Computed values

Within HSE06 hybrid DFT, CdZnFr$_{2}$As$_{2}$ in P$\bar{6}$m2, no. 187 is found to have a volume of 34.5 Å³/atom.

Within DFT (PBEsol), AlFeCu$_{2}$O$_{4}$ in P$\bar{3}$1m, no. 162 is found to have a magnetic moment of 0.12 μB/atom.

Na2MgCl2Br2 in Cmmm was studied in HSE06 hybrid DFT, where its volume equals 26.3 Å³/atom.

Al$_{3}$MoTi$_{2}$ in Cmmm, no. 65 was studied in DFT (PBEsol), where its volume equals 15.4 Å³/atom.

TaAs$_{2}$ in C2/m, no. 12 (-1.5% uniaxial strain along [010]) was studied in r2SCAN meta-GGA, where its volume equals 17.9 Å³/atom.

Ru$_{3}$Ge in P6$_{3}$/mmc, no. 194 was studied in HSE06 hybrid DFT, where its density of states within about 0.2 eV of the Fermi level equals 0.962 states/eV per atom, its elastic constant C11 equals 330.5 GPa, its elastic constant C12 equals 299.7 GPa, its elastic constant C13 equals 215.3 GPa, its elastic constant C33 equals 497.4 GPa and its elastic constant C44 equals -7.67 GPa.

Within DFT (PBEsol), Sn$_{2}$Pb$_{4}$SeTe$_{5}$ in P3m1, no. 156 is found to have a computed smallest direct gap of 0.285 eV.

Within DFT (PBEsol), InGaFe in Pmmm, no. 47 (on the lattice of FeGaAl) is found to have a density of states within about 0.2 eV of the Fermi level of 0.656 states/eV per atom, a mean Fermi velocity of 4.406 10⁵ m/s and a largest spin moment on one atom of 0.000 μB.